Computed values

TiNiGe (P-6m2, No. 187) was studied in LDA, where its formation energy equals -0.68 eV per atom.